First-principles data

fcc Cu Σ7(111) twist GB with a solute Cl atom, 1 solute atom per 1.16 nm²
functional: GGA-PBEsol
remark: only its sign in r2SCAN was checked against measurements
change in Griffith work of interfacial separation per solute atom (Rice-Wang, negative if embrittling), solute kept at the site where cleavage finds it: -2.25 eV

P occupying an Al site at the coincidence-site-lattice Σ7 (321)[$\bar{1}$11] symmetric tilt boundary in CsCl-type NiAl, 1 solute atom per 0.92 nm²
functional: GGA-PBEsol
remark: not checked against measurements
change in Griffith work of interfacial separation per solute atom (Rice-Wang, negative if embrittling), solute kept at the site where cleavage finds it: -0.09 eV

N at the coincidence interface of Ir(111) with N-terminated WC-type TaN(0001), one impurity atom per 1.02 nm², near-coincidence match of 16:13 surface cells, in-plane rotation 13.9°, misfit accommodated by straining TaN 2.7% and 2.7%
functional: RPBE
remark: the same calculation in r2SCAN missed its lab check; an idealized interface, with no sites tried inside the TaN; the fracture surfaces are metastable
effect of solute on work of separation, per solute atom, Rice-Wang (positive = cohesion-enhancing, negative = embrittling), TaN-side fracture surface carrying the solute: -0.63 eV

boron at the Σ5 (210)[001] symmetric tilt grain boundary in bcc tungsten, 1 solute atom per 0.90 nm²
functional: RPBE
remark: only its sign in r2SCAN was checked against measurements
free-surface minus interface segregation energy per solute atom (Rice-Wang, negative = embrittling), with the most stable site on either fracture surface: 0.35 eV

Cl at the fcc Rh Σ5 (210)[001] symmetric tilt GB, 1 solute atom per 0.81 nm²
functional: RPBE
remark: only its sign in r2SCAN was checked against measurements
change in Griffith work of interfacial separation per solute atom (Rice-Wang, negative if embrittling), solute kept at the site where cleavage finds it: -3.36 eV

Ti at the coincidence interface between Al(111) and Ti-terminated TiN(111), one impurity atom per 0.90 nm², near-coincidence match of 13:12 surface cells, in-plane rotation 16.1°, misfit accommodated by straining TiN -1.7% and -1.7%
functional: GGA-PBEsol
remark: the same calculation in r2SCAN missed its lab check; an idealized interface, with no sites tried inside the TiN; may depend on the cell's size; the fracture surfaces are metastable; the conductor would break within itself first
change in ideal work of separation per segregant atom, Rice-Wang thermodynamic model, segregant on the Al fracture surface (negative if embrittling): 0.23 eV

substitutional P on Ti sites at the (011) twin boundary of C54-TiSi$_{2}$, A = 1.13 nm² per solute, unit cell set with c > b > a
functional: GGA-PBEsol
remark: not checked against measurements; the fracture surfaces are metastable
free-surface minus interface segregation energy per solute atom (Rice-Wang, negative = embrittling), with the most stable site on either fracture surface: -2.64 eV

interfacial Al in the Cu(111)/Si$_{3}$N$_{4}$(0001) coincidence interface (beta polymorph of Si$_{3}$N$_{4}$), one impurity atom per 0.50 nm², near-coincidence match of 9:1 surface cells, in-plane rotation 0°, misfit accommodated by straining Si$_{3}$N$_{4}$ -0.3% and -0.3%
functional: RPBE
remark: the same calculation in r2SCAN missed its lab check; an idealized interface, with no sites tried inside the Si3N4; the conductor would break within itself first; the fracture surfaces are metastable
change in ideal work of separation per segregant atom, Rice-Wang thermodynamic model, segregant on the Cu fracture surface (negative if embrittling): 0.48 eV

tin segregated at the Cu(111)∥N-terminated wz-AlN(000$\bar{1}$) coincidence interface, one impurity atom per 0.72 nm², near-coincidence match of 13:9 surface cells, in-plane rotation 13.9°, misfit accommodated by straining AlN -2.2% and -2.2%
functional: r²SCAN
remark: this method missed its lab check; an idealized interface, with no sites tried inside the AlN; the fracture surfaces are metastable; the conductor would break within itself first; includes a transfer of charge that parted faces wouldn't have
effect of solute on work of separation, per solute atom, Rice-Wang (positive = cohesion-enhancing, negative = embrittling), AlN-side fracture surface carrying the solute: -2.97 eV
areal change in work of separation caused by the solute (negative if embrittling), solute on the AlN fracture surface: -0.66 J m-2

Zn_Ru at the Σ3 (112)[1$\bar{1}$0] STGB in CsCl-type RuAl, 1 solute atom per 0.87 nm²
functional: GGA-PBEsol
remark: not checked against measurements
free-surface minus interface segregation energy per solute atom (Rice-Wang, negative = embrittling), with the most stable site on either fracture surface: -1.42 eV

S substituting for Si at the coincidence interface of Si-terminated CoSi2(111) with Ru(0001), one solute atom per 0.86 nm², matched at 7:13 surface cells, rotated by 5.2°, Ru strained by 2% and 2%
functional: r²SCAN
remark: this method missed its lab check; an idealized interface, with no sites tried inside the Ru; the conductor would break within itself first
change in ideal work of separation per segregant atom, Rice-Wang thermodynamic model, segregant on the Ru fracture surface (negative if embrittling): -1.87 eV
change in work of separation per unit area (solute on the Ru fracture surface): -0.35 J m-2

tin at the coincidence-lattice interface of copper (111) with the tantalum-terminated (0001) face of WC-type TaN, one impurity atom per 0.66 nm², near-coincidence match of 4:3 surface cells, in-plane rotation 30°, misfit accommodated by straining TaN -0.6% and -0.6%
functional: RPBE
remark: the same calculation in r2SCAN missed its lab check; an idealized interface, with no sites tried inside the TaN; the conductor would break within itself first
effect of solute on work of separation, per solute atom, Rice-Wang (positive = cohesion-enhancing, negative = embrittling), TaN-side fracture surface carrying the solute: -1.39 eV

interstitial N at the coincidence interface of Si-terminated CoSi2(111) with N-terminated WC-type TaN(0001), one impurity atom per 0.86 nm², near-coincidence match of 7:12 surface cells, in-plane rotation 10.9°, misfit accommodated by straining TaN -2.2% and -2.2%
functional: r²SCAN
remark: this method missed its lab check; an idealized interface, with no sites tried inside the TaN; a lower structure may exist; the clean interface may be only metastable; the conductor would break within itself first; the fracture surfaces are metastable
effect of solute on work of separation, per solute atom, Rice-Wang (positive = cohesion-enhancing, negative = embrittling), CoSi$_{2}$-side fracture surface carrying the solute: 1.06 eV
areal change in work of separation caused by the solute (negative if embrittling), solute on the CoSi$_{2}$ fracture surface: 0.20 J m-2

Ti_Ni substitutional defect at the (110) twin boundary in MnP-type NiSi, 1 solute atom per 0.68 nm²
functional: r²SCAN
remark: not checked against measurements; the fracture surfaces are metastable
free-surface minus interface segregation energy per solute atom (Rice-Wang, negative = embrittling), with the most stable site on either fracture surface: -0.66 eV
change in work of separation per unit area (solute at its most stable site on either fracture surface): -0.16 J m-2
ΔE$_{seg}$,surf vs substitutional site in bulk NiSi, most stable site on either fracture surface, negative if bound: -1.37 eV

interfacial Mo in the Rh(111)/Si$_{3}$N$_{4}$(0001) coincidence interface (beta polymorph of Si$_{3}$N$_{4}$), one impurity atom per 1.56 nm², near-coincidence match of 25:3 surface cells, in-plane rotation 30°, misfit accommodated by straining Si$_{3}$N$_{4}$ 2% and 2%
functional: GGA-PBEsol
remark: the same calculation in r2SCAN missed its lab check; an idealized interface, with no sites tried inside the Si3N4
change in ideal work of separation per segregant atom, Rice-Wang thermodynamic model, segregant on the Rh fracture surface (negative if embrittling): -0.12 eV

B at the fcc Ir Σ9 (221)[1$\bar{1}$0] symmetric tilt GB, 1 solute atom per 0.89 nm²
functional: RPBE
remark: only its sign in r2SCAN was checked against measurements
free-surface minus interface segregation energy per solute atom (Rice-Wang, negative = embrittling), with the most stable site on either fracture surface: 0.09 eV

Nb at the Mo(110)/α-quartz SiO$_{2}$(0001) coincidence interface with O-terminated SiO$_{2}$, one impurity atom per 1.19 nm², near-coincidence match of 17:6 surface cells, in-plane rotation 4.7°, misfit accommodated by straining SiO$_{2}$ -0.9% and -4.3%
functional: r²SCAN
remark: this method missed its lab check; an idealized interface, with no sites tried inside the SiO2; the partner has distorted; the conductor would break within itself first; the fracture surfaces are metastable; the bare oxygen-rich face may have a lower form
change in ideal work of separation per segregant atom, Rice-Wang thermodynamic model, segregant on the Mo fracture surface (negative if embrittling): 0.52 eV
change in work of separation per unit area (solute on the Mo fracture surface): 0.07 J m-2

interstitial H at the coincidence interface of IrAl(110) with Ta-terminated WC-type TaN(0001), one solute atom per 1.14 nm², matched at 9:16 surface cells, rotated by 5.9°, TaN strained by -0.4% and -4.2%
functional: GGA-PBEsol
remark: the same calculation in r2SCAN missed its lab check; an idealized interface, with no sites tried inside the TaN; the conductor would break within itself first
effect of solute on work of separation, per solute atom, Rice-Wang (positive = cohesion-enhancing, negative = embrittling), TaN-side fracture surface carrying the solute: -1.38 eV

interstitial N at the coincidence interface of Si-terminated CoSi2(111) with bcc Ta(110), one solute atom per 1.22 nm², matched at 5:8 surface cells, rotated by 24.7°, Ta strained by 0.5% and -1.5%
functional: r²SCAN
remark: this method missed its lab check; an idealized interface, with no sites tried inside the Ta; the conductor would break within itself first
change in ideal work of separation per segregant atom, Rice-Wang thermodynamic model, segregant on the Ta fracture surface (negative if embrittling): -1.04 eV
change in work of separation per unit area (solute on the Ta fracture surface): -0.14 J m-2

interstitial H at the Σ5 (210)[001] STGB in CaF2-type NiSi$_{2}$, 1 solute atom per 1.30 nm²
functional: r²SCAN
remark: not checked against measurements; the cut leaves faces that lie above the crystal's plain ones
change in Griffith work of interfacial separation per solute atom (Rice-Wang, negative if embrittling), solute kept at the site where cleavage finds it: -0.43 eV
solute-induced change in work of separation, without solute migration to a more stable surface site: -0.05 J m-2
free surface segregation energy of an interstitial solute relative to bulk NiSi$_{2}$, solute left in place on cleaving (< 0 when bound): -1.82 eV

W segregant at the N-terminated Mo(110)/TiN(111) coincidence interface, one impurity atom per 0.98 nm², near-coincidence match of 14:13 surface cells, in-plane rotation 0.8°, misfit accommodated by straining TiN 0.2% and -2.7%
functional: RPBE
remark: the same calculation in r2SCAN missed its lab check; an idealized interface, with no sites tried inside the TiN; the fracture surfaces are metastable
effect of solute on work of separation, per solute atom, Rice-Wang (positive = cohesion-enhancing, negative = embrittling), TiN-side fracture surface carrying the solute: -0.66 eV

P substituting for Al at the (211) twin boundary in θ-CuAl2, one solute atom per 0.74 nm²
functional: GGA-PBEsol
remark: not checked against measurements; a lower, rearranged form isn't counted
change in Griffith work of interfacial separation per solute atom (Rice-Wang, negative if embrittling), solute kept at the site where cleavage finds it: -0.32 eV

Ti-for-Ni substitution at the coincidence-site-lattice interface of NiAl(110) with O-terminated α-quartz SiO$_{2}$(0001), one impurity atom per 1.74 nm², near-coincidence match of 15:8 surface cells, in-plane rotation 30°, misfit accommodated by straining SiO$_{2}$ 2.9% and 0.8%
functional: r²SCAN
remark: this method missed its lab check; an idealized interface, with no sites tried inside the SiO2; the partner has distorted; the conductor would break within itself first; the fracture surfaces are metastable; the bare oxygen-rich face may have a lower form
effect of solute on work of separation, per solute atom, Rice-Wang (positive = cohesion-enhancing, negative = embrittling), NiAl-side fracture surface carrying the solute: 0.13 eV
areal change in work of separation caused by the solute (negative if embrittling), solute on the NiAl fracture surface: 0.01 J m-2

molybdenum at the (10$\bar{1}$1)[1$\bar{2}$10] symmetric tilt grain boundary in hcp ruthenium, 1 solute atom per 0.66 nm²
functional: RPBE
remark: only its sign in r2SCAN was checked against measurements
change in Griffith work of interfacial separation per solute atom (Rice-Wang, negative if embrittling), solute kept at the site where cleavage finds it: 0.38 eV